{"formula": "silicon hop along the CH2–Si(IV)–O pathway, with CH2 replacing one oxygen atom, at the interface between (001) silicon and SiO2 (model B, around position 19, Si–O–Si angles 145° and 144°)", "xc": "HSE06 (VASP, on relaxed structures, arrangements: 3)", "final-state energy relative to the initial state of the hop [eV]": 1.93}
{"formula": "boron diffusion via Si⁰–Si²⁺–O in Si(001)/SiO2 interface model A (entry 34, d(Si–Si) = 2.38 Å, ∠Si–O–Si = 142°)", "xc": "r²SCAN (VASP, relaxed, arrangements: 3, force limit: 0.015)", "final-state energy relative to the initial state of the hop [eV]": -0.400}
{"formula": "Ge diffusion step at the (110) Si/SiO2 boundary (structure D, path Si³⁺→O→Si⁴⁺, across #28, Si-O-Si = 158°)", "xc": "HSE06 (CP2K, on relaxed structures, auxiliary basis: admm-tz2p, cutoff ry: 1200, spin orbit: False)", "final-state energy relative to the initial state of the hop [eV]": -0.190}
{"formula": "F migration in the -1 charge state along the Si⁰-Si²⁺-O path at the Si(111)/SiO2 interface (model B, entry 45, Si-Si bond length 2.32 Å, Si-O-Si bond angle 139°)", "xc": "HSE06 (VASP, on relaxed structures, arrangements: 3)", "final-state energy relative to the initial state of the hop [eV]": -1.62}
{"formula": "Si migration along the Si⁰–Si¹⁺–O pathway at the Si(001)/SiO2 interface under -3.0% strain (model A, entry 18, Si–Si distance 2.35 Å, Si–O–Si angle 139°)", "xc": "HSE", "final-state energy relative to the initial state of the hop [eV]": -0.470}
{"formula": "C hopping along Si⁰-Si³⁺-O at a Si(110)/SiO2 interface, model H (entry 38: Si-Si 2.33 Å, Si-O-Si 137°)", "xc": "HSE06 (VASP, on relaxed structures, arrangements: 3)", "final-state energy relative to the initial state of the hop [eV]": 3.95}
{"formula": "H hopping along O-Si⁴⁺-O at a Si(001)/SiO2 interface, model A (around 12: Si-O-Si 136° and 139°) with charge +1", "xc": "r²SCAN (CP2K, relaxed)", "final-state energy relative to the initial state of the hop [eV]": 0.520}
{"formula": "O hopping along Si³⁺-AlH(for O)-Ge(for Si³⁺) at a Si(110)/SiO2 interface, model D (across 22: Si-O-Si 145°)", "xc": "PET-MAD (a learned potential)", "final-state energy relative to the initial state of the hop [eV]": 1.97}
{"formula": "Se hopping along Si⁰-Si²⁺-O at a Si(001)/SiO2 interface, model B (entry 21: Si-Si 2.35 Å, Si-O-Si 142°) at -1.5% strain", "xc": "r²SCAN (VASP, relaxed, repeats: 2x1x1, spin orbit: False)", "final-state energy relative to the initial state of the hop [eV]": 2.55}
{"formula": "As diffusion via the O-Si⁴⁺-O pathway in amorphous SiO2 (model D, site 128, Si-O-Si bond angles of 150° and 133°)", "xc": "HSE", "final-state energy relative to the initial state of the hop [eV]": -1.73}
{"formula": "S migration along the Si⁰-Si²⁺-O path at the Si(001)/SiO2 interface under -1.5% strain (model B, entry 55, Si-Si bond length 2.36 Å, Si-O-Si bond angle 153°)", "xc": "HSE", "final-state energy relative to the initial state of the hop [eV]": 2.19, "migration barrier [eV]": 3.25}
{"formula": "phosphorus jump along the Si⁰-Si¹⁺-O linkage (entry 29, Si-Si = 2.36 Å, Si-O-Si = 144°) at the Si(001)-SiO2 boundary with interface roughness", "xc": "HSE06 (CP2K, on relaxed structures, arrangements: 3, force limit: 0.02, mesh basis: TZV2P)", "final-state energy relative to the initial state of the hop [eV]": -0.170}
{"formula": "O hopping along O-V(for Si⁴⁺)-CH2(for O) in amorphous SiO2 with an oxygen vacancy (around 63: Si-O-Si 127° and 147°)", "xc": "PET-MAD (a learned potential)", "final-state energy relative to the initial state of the hop [eV]": -3.59, "migration barrier [eV]": 0.16}
{"formula": "Bi diffusion step along Si³⁺-O-Si⁴⁺ linkage no. 5 (θ(Si-O-Si) = 132°) at the model C (110) Si/SiO2 interface", "xc": "HSE06 (VASP, on a learned potential's structure, mesh: 2)", "final-state energy relative to the initial state of the hop [eV]": -0.510}
{"formula": "Pb migration along the Si⁰-Ge-O path with Ge replacing Si²⁺ at the Si(001)/SiO2 interface under +2.5% strain (model A, entry 3, Si-Si bond length 2.40 Å, Si-O-Si bond angle 126°)", "xc": "HSE", "final-state energy relative to the initial state of the hop [eV]": -1.53}
{"formula": "single sodium migration step along Si(2+)-O-Si(2+) at the interface of (001)-oriented Si with SiO2 (model B, across site 15, bridge angle 143°, system charge +1)", "xc": "HSE", "final-state energy relative to the initial state of the hop [eV]": 0.000}